First-principles data

C6H5NO5S (space group No. 2); r2SCAN+rVV10; minimum O–S interatomic distance 1.45 Å
Ag3SiCl2F6 (space group No. 12); r2SCAN; minimum Si–F interatomic distance 1.68 Å; minimum Ag–Cl interatomic distance 2.45 Å
InTi4S8 (space group No. 166); r2SCAN; minimum Ti–S interatomic distance 2.43 Å; minimum In–S interatomic distance 2.80 Å
PuBr2Cl2 (space group No. 65); r2SCAN+rVV10; minimum Pu–Cl interatomic distance 2.50 Å; minimum Pu–Br interatomic distance 2.83 Å
K2TcI2Cl4 (space group C2/m); r2SCAN+rVV10; minimum Tc–Cl interatomic distance 2.37 Å; minimum Tc–I interatomic distance 2.74 Å; minimum K–Cl interatomic distance 3.21 Å
TiGeSe6 (space group No. 12); r2SCAN+rVV10; NN Se–Se separation 2.38 Å; minimum Ge–Se interatomic distance 2.48 Å; minimum Ti–Se interatomic distance 2.59 Å
Zr4SiTe5 (space group No. 12); r2SCAN+rVV10; minimum Zr–Si interatomic distance 2.65 Å; minimum Zr–Te interatomic distance 2.87 Å
Pr3Si2O8Cl (space group No. 15); r2SCAN; minimum Si–O interatomic distance 1.62 Å; minimum Pr–O interatomic distance 2.45 Å; minimum Pr–Cl interatomic distance 2.89 Å
C10H10Br2Cl4CuN2 (space group No. 15); r2SCAN+rVV10; minimum N–H interatomic distance 1.05 Å; minimum H–C interatomic distance 1.08 Å; minimum N–C interatomic distance 1.34 Å; minimum C–Br interatomic distance 1.87 Å; minimum H–Cl interatomic distance 1.99 Å; minimum Cu–Cl interatomic distance 2.24 Å
K3PtF7 (space group No. 127); r2SCAN; minimum Pt–F interatomic distance 1.94 Å; minimum K–F interatomic distance 2.61 Å
FeV(PO4)2 (space group P21/m); r2SCAN+U; minimum P–O interatomic distance 1.51 Å; minimum Fe–O interatomic distance 1.91 Å; minimum V–O interatomic distance 1.92 Å
LaMgZn4 (space group No. 191); r2SCAN; NN Zn–Zn separation 2.51 Å; minimum Mg–Zn interatomic distance 2.90 Å; minimum La–Zn interatomic distance 3.32 Å
Mg2Cu6Sb5 (space group No. 139); r2SCAN; minimum Cu–Sb interatomic distance 2.57 Å; minimum Mg–Cu interatomic distance 2.79 Å
Pd3Au2Ge (space group No. 65); r2SCAN; minimum Pd–Ge interatomic distance 2.59 Å; minimum Pd–Au interatomic distance 2.71 Å
NiPd3As8 (space group R-3); r2SCAN; NN As–As separation 2.40 Å; minimum Ni–As interatomic distance 2.42 Å; minimum Pd–As interatomic distance 2.49 Å
CsRbAg2HfTe4 (space group No. 3); r2SCAN+rVV10; minimum Hf–Te interatomic distance 2.74 Å; minimum Ag–Te interatomic distance 2.81 Å; minimum Rb–Te interatomic distance 3.80 Å; minimum Cs–Te interatomic distance 3.88 Å
La3Au4Al7 (space group No. 12); r2SCAN; minimum Au–Al interatomic distance 2.57 Å; minimum La–Al interatomic distance 3.18 Å; minimum La–Au interatomic distance 3.19 Å
Sc5Ru4Zn (space group No. 123); r2SCAN; minimum Sc–Ru interatomic distance 2.70 Å; minimum Sc–Zn interatomic distance 2.91 Å
C2H9GeNO (space group No. 62); r2SCAN+rVV10; minimum H–C interatomic distance 1.09 Å; minimum N–C interatomic distance 1.45 Å; minimum N–O interatomic distance 1.45 Å; minimum H–Ge interatomic distance 1.52 Å
YPt2Zn3 (space group Immm); r2SCAN; NN Zn–Zn separation 2.45 Å; minimum Pt–Zn interatomic distance 2.52 Å; minimum Y–Pt interatomic distance 2.96 Å
Cs2RbBAs2 (space group No. 15); r2SCAN+rVV10; minimum B–As interatomic distance 1.87 Å; minimum Cs–B interatomic distance 3.38 Å; minimum Rb–B interatomic distance 3.51 Å
RbV3O6(SeO3)2 (space group No. 173); r2SCAN; minimum V–O interatomic distance 1.65 Å; minimum Se–O interatomic distance 1.71 Å; minimum Rb–O interatomic distance 3.03 Å
KAgCl2 (space group No. 63); r2SCAN+rVV10; minimum Ag–Cl interatomic distance 2.53 Å; minimum K–Cl interatomic distance 3.11 Å
C10H7CuN7O (space group No. 2); r2SCAN+rVV10; minimum O–H interatomic distance 1.01 Å; minimum C–H interatomic distance 1.08 Å; minimum C–N interatomic distance 1.17 Å; minimum Cu–N interatomic distance 1.94 Å
HfTe3 (space group Cmcm); r2SCAN+rVV10; NN Te–Te separation 2.83 Å; minimum Hf–Te interatomic distance 2.94 Å
CeEuAl2O6 (space group No. 44); r2SCAN; minimum Al–O interatomic distance 1.88 Å; minimum Ce–O interatomic distance 2.33 Å; minimum Eu–O interatomic distance 2.38 Å
C9H8N4O2S (space group No. 2); r2SCAN+rVV10; minimum H–N interatomic distance 1.01 Å; minimum C–H interatomic distance 1.08 Å; minimum O–N interatomic distance 1.23 Å; minimum C–N interatomic distance 1.30 Å; NN C–C separation 1.39 Å; minimum C–S interatomic distance 1.74 Å
SnSbS2Br (space group No. 11); r2SCAN+rVV10; minimum Sb–S interatomic distance 2.53 Å; minimum Sn–S interatomic distance 2.62 Å; minimum Sb–Br interatomic distance 2.93 Å
TlSbCl6 (space group No. 15); r2SCAN+rVV10; minimum Sb–Cl interatomic distance 2.39 Å; minimum Tl–Cl interatomic distance 3.42 Å
BaAg2MgF6 (space group P21/c); r2SCAN; minimum Mg–F interatomic distance 1.95 Å; minimum Ag–F interatomic distance 2.35 Å; minimum Ba–F interatomic distance 2.52 Å
VSb (space group Pnma); r2SCAN; minimum V–Sb interatomic distance 2.68 Å
Eu6ReO12 (space group R-3); r2SCAN; minimum Re–O interatomic distance 1.89 Å; minimum Eu–O interatomic distance 2.23 Å